Within LDA, polar orthorhombic (Pca21) ZrO2 with Sn on 18.8% of the cation sites (stress-free, one quasi-random Zr26Sn6O64 cell, single domain, axis 1 the long one and 3 along the polarization as counted from fluorite) (remark: not checked against measurements) is found to have a stiffness matrix element C11 of 301 GPa, a stiffness matrix element C22 of 372 GPa, a stiffness matrix element C33 of 348 GPa, a stiffness matrix element C23 of 115 GPa, a stiffness matrix element C13 of 72 GPa and a stiffness matrix element C12 of 122 GPa. Within LDA, wurtzite AlN with Sc on 33.3% of the cation sites ((0001) film at +3% biaxial strain, one quasi-random Al32Sc16N48 cell, single domain) (remark: not checked against measurements) is found to have a stiffness matrix element C11 of 294 GPa, a stiffness matrix element C12 of 153 GPa, a stiffness matrix element C13 of 144 GPa, a stiffness matrix element C33 of 105 GPa and a stiffness matrix element C44 of 130 GPa. wurtzite GaN with B on 4.17% of the cation sites ((0001) film at +2% biaxial strain, one quasi-random Ga46B2N48 cell, single domain) was studied in r2SCAN (remark: not checked against measurements), where its stiffness matrix element C11 equals 332 GPa, its stiffness matrix element C12 equals 103 GPa, its stiffness matrix element C13 equals 89 GPa, its stiffness matrix element C33 equals 370 GPa and its stiffness matrix element C44 equals 103 GPa. wurtzite Al₀.₇₅Sc₀.₂₅N with C and O substituting for 4.17% and 4.17% of the anions, respectively (stress-free, one quasi-random Al36Sc12C2N44O2 cell, single domain) was studied in HSE06 (remark: not checked against measurements), where its stiffness matrix element C11 equals 333 GPa, its stiffness matrix element C12 equals 155 GPa, its stiffness matrix element C13 equals 126 GPa, its stiffness matrix element C33 equals 233 GPa and its stiffness matrix element C44 equals 111 GPa. Hf₀.₅Zr₀.₅O₂:Ba (Pca2₁, 3.12% cation-site substitution, 1.56% of O sites vacant for charge balance) ((111) film at -3% biaxial strain, one quasi-random Zr16Hf15BaO63 cell, single domain, axis 1 the long one and 3 along the polarization as counted from fluorite) was studied in r2SCAN+rVV10 (remark: not checked against measurements), where its stiffness matrix element C11 equals 432 GPa, its stiffness matrix element C22 equals 378 GPa, its stiffness matrix element C33 equals 351 GPa, its stiffness matrix element C23 equals 122 GPa, its stiffness matrix element C13 equals 137 GPa and its stiffness matrix element C12 equals 178 GPa. polar orthorhombic (Pca21) HfO2 with Ce on 6.25% of the cation sites ((001) film at 0% biaxial strain, one quasi-random Hf30Ce2O64 cell, single domain, axis 1 the long one and 3 along the polarization as counted from fluorite) was studied in PBEsol (remark: not checked against measurements), where its stiffness matrix element C11 equals 376 GPa, its stiffness matrix element C22 equals 390 GPa, its stiffness matrix element C33 equals 381 GPa, its stiffness matrix element C23 equals 133 GPa, its stiffness matrix element C13 equals 120 GPa and its stiffness matrix element C12 equals 152 GPa. Within LDA, Be-Si co-doped wurtzite AlN with 8.33% Be and 8.33% Si on the cation sites (stress-free, one quasi-random Al40Be4Si4N48 cell, single domain) (remark: not checked against measurements) is found to have a stiffness matrix element C11 of 400 GPa, a stiffness matrix element C12 of 142 GPa, a stiffness matrix element C13 of 112 GPa, a stiffness matrix element C33 of 365 GPa and a stiffness matrix element C44 of 118 GPa. Within r2SCAN+rVV10, Li-Hf co-doped wurtzite AlN with 2.08% Li and 4.17% Hf on the cation sites (stress-free, one quasi-random Al45Hf2LiN48 cell, single domain) (remark: not checked against measurements) is found to have a stiffness matrix element C11 of 382 GPa, a stiffness matrix element C12 of 139 GPa, a stiffness matrix element C13 of 113 GPa, a stiffness matrix element C33 of 340 GPa and a stiffness matrix element C44 of 116 GPa.